Computed values

Al11 Re4 (P-1) was studied in BEEF-vdW, where its N(E) within ~0.4 eV of E_F equals 0.226 states/eV per atom. V(Cu)^{0} in As2 Cu4 Sr1 (P42/mnm) (28-atom supercell) was studied in r2SCAN+SOC, where its N(E) within ~0.4 eV of E_F equals 0.236 states/eV per atom. Within MGGAC, Sn(Ga) (next to 6 Cr, 4 Ga and 4 Mn) in Cr3 Ga2 Mn1 (P4mm) (1/8 substitution) is found to have a N(E) within ~0.4 eV of E_F of 0.733 states/eV per atom. Within N12, Au1 Hf1 Ni4 (F-43m) is found to have a N(E) within ~0.4 eV of E_F of 0.727 states/eV per atom. Au1 Cu3 Ir2 Ni10 (Pmmm) was studied in DFT-r2SCAN, where its N(E) within ~0.4 eV of E_F equals 1.036 states/eV per atom. Within DFT-r2SCAN, Hg(Al) (site 3 of 8) in Al8 Mo1 Ta1 Ti2 (Pmm2) (1/16 substitution) is found to have a N(E) within ~0.4 eV of E_F of 0.486 states/eV per atom. Ti(W) (site 2 of 2) in Cr2 N5 W3 (P-6m2) (1/12 substitution) was studied in DFT-PBEsol, where its N(E) within ~0.4 eV of E_F equals 0.638 states/eV per atom. fluorite-type PtAl2 was studied in HSE03, where its N(E) within ~0.4 eV of E_F equals 0.342 states/eV per atom. Within HSE12, Mo substituting for V in BaV2P2 (I4/mmm) (1 in 10) is found to have a N(E) within ~0.4 eV of E_F of 0.377 states/eV per atom. Within DFT-PBEsol, Li(Ni) in Al1 Co1 Ni1 Rh1 (I-4m2) (1/8 substitution) (remark: doubtful: the cell's symmetry or starting geometry may have kept it from a lower structure) is found to have a N(E) within ~0.4 eV of E_F of 0.918 states/eV per atom, a spin polarization near E_F of -56.19 %, a net spin magnetisation per cell of 15.19 μ_B and a largest atomic spin magnetic moment of 1.230 μ_B. A neutral Ni vacancy (12-fold site) in Ni5InP (P4/mmm) (28-atom cell) was studied in vdW-DF2, where its N(E) within ~0.4 eV of E_F equals 0.436 states/eV per atom. Bi(Te) (site 1 of 4) in Mo2 Nb1 Te8 W1 (P-6m2) (1/32 substitution) was studied in DFT-r2SCAN (remark: doubtful: the cells may differ in a second way, such as a distortion that only some of them made, so their differences needn't come from the stated change), where its N(E) within ~0.4 eV of E_F equals 0.364 states/eV per atom. Within DFT-r2SCAN, As(S) in Mn1 Ni3 S4 (P-43m) (1/16 substitution) is found to have a N(E) within ~0.4 eV of E_F of 0.587 states/eV per atom. A neutral Zr vacancy (site 2 of 2) in HfZr4C5 (C2/m) (30-atom cell) was studied in DFT-r2SCAN, where its N(E) within ~0.4 eV of E_F equals 0.318 states/eV per atom. Within DFT-PBEsol, MgPd7Sb2As2 (C2/m) (remark: doubtful: it relaxed to a cell whose proportions differ from the given one's by over 8%) is found to have a N(E) within ~0.4 eV of E_F of 0.440 states/eV per atom, an arithmetic mean of the Voigt and Reuss shear moduli of 34.67 GPa, a polycrystalline Young's modulus (Hill) of 94.47 GPa, an elastic stiffness constant C11 of 151.2 GPa, an elastic stiffness constant C12 of 107.8 GPa and an elastic stiffness constant C13 of 82.68 GPa. In(Ba)^{0} in Ba1 In3 Zn1 (I4mm) (25-atom supercell) was studied in DFT (LDA), where its N(E) within ~0.4 eV of E_F equals 0.396 states/eV per atom.